omega-niobium (P6/mmm), uniaxial strain ε = +1.5% along [1-100] by r²SCAN+rVV10 -> DOS near E_F (about ±0.2 eV) 0.967 states/eV per atom, average v_F 4.640 10⁵ m/s, E_strained − E_unstrained 2.454 meV/atom, uniaxial tensile stress (negative in compression) 2.814 GPa
NbWV₂Ge₂ (P4mm) by RPA@r²SCAN -> formation enthalpy -0.25 eV atom⁻¹
MnPtNi₄ (Cmmm), uniaxial strain ε = +0.75% along [100] by HSE06 hybrid DFT -> DOS near E_F (about ±0.2 eV) 0.291 states/eV per atom, spin polarization around the Fermi energy -27.11 %, maximum atom-resolved spin moment 4.173 Bohr magnetons, E_strained − E_unstrained 0.284 meV/atom, uniaxial tensile stress (negative in compression) 0.934 GPa
Na₃BiSe₄ (I-42m) by HSE06 hybrid DFT -> calculated minimum vertical band gap 1.750 eV
TaNb3N4 (Cmm2) by r2SCAN meta-GGA -> calculated energy band gap 0.00 eV
LaPt (P6₃/mmc) by HSEsol -> average volume per atom 25.8 Å³ per atom
PtSnSe (Pca2₁) by DFT (PBEsol) -> K_0 123 GPa
Ta2Nb4C3 (P3m1) by r²SCAN+SOC -> average volume per atom 14.0 Å³ per atom
Na2CdSnSe4 (I-4) by TASK -> average electron effective mass 0.54 m₀
cesium peroxide (CsO) (Cmce) by HSE06 hybrid DFT -> calculated energy band gap 3.29 eV
ordered Sc₀.₂₅Ga₀.₂₅Al₀.₅N (Cmmm), uniaxial strain ε = +1.5% along [100] by DFT (PBEsol) -> lowest q = 0 optical phonon frequency ν_opt (minus sign if imaginary) 162.9 cm^-1
RuSbAs (P2₁/c) by r2SCAN meta-GGA -> formation enthalpy -0.28 eV atom⁻¹
LiLuNiSn (F-43m) by DFT-LDA -> calculated minimum vertical band gap 1.010 eV
Ga₃AlBi₃As (Pm) by MACE-MPA-0 (machine-learned potential) -> lowest q = 0 optical phonon frequency ν_opt (minus sign if imaginary) 38.58 cm^-1
PdAgCu (P3m1) by r²SCAN+D3(BJ) -> bulk resistivity × MFP, basal plane 8.233 10⁻¹⁶ Ω m², product of resistivity and electron mean free path along the c direction 12.29 10⁻¹⁶ Ω m²
SrCa₄CdS₆ (C2/m) by AM05 -> average electron effective mass 0.35 m₀
Sc₃Sb₂Se (Immm) by HSE06 hybrid DFT -> calculated energy band gap 0.00 eV
Sr2Ir3Rh (R-3m) by DFT (PBEsol) (remark: without LO-TO splitting) -> highest phonon wavenumber at q = 0 (without LO–TO splitting) 206 cm^-1
CsLiSe (P-6m2), using the CsLiS cell parameters by TASK -> calculated minimum vertical band gap 4.406 eV
Fe₃Co₂ (Fmmm) by SOGGA -> DOS near E_F (about ±0.4 eV) 0.933 states/eV per atom, spin polarization around the Fermi energy -39.75 %, maximum atom-resolved spin moment 2.537 Bohr magnetons
Ti₂TaV₃C₄ (C2) by HSE06 hybrid DFT -> DOS near E_F (about ±0.4 eV) 0.309 states/eV per atom, highest Gamma-point phonon wavenumber of the calculated cell 796.2 cm^-1, mixing energy relative to TiTa₂C₂ and TiV₂C₂ in the Immm structure 23.19 meV/atom
magnesium sulfide (MgS) (I-4m2), using the MnS cell parameters by DFT (PBEsol) -> highest Gamma-point phonon wavenumber of the calculated cell 442.0 cm^-1
MnCu₂SiS₄ (Pmn2₁) by r2SCAN meta-GGA (remark: without LO-TO splitting) -> highest phonon wavenumber at q = 0 (without LO–TO splitting) 513 cm^-1
tin dioxide (SnO₂) (Ibam) by r2SCAN meta-GGA (remark: without LO-TO splitting) -> highest phonon wavenumber at q = 0 (without LO–TO splitting) 886 cm^-1; vs experimental value: SnO2 (rutile, P42/mnm): highest zone-centre phonon 777 cm⁻¹ (single crystal, B2g mode)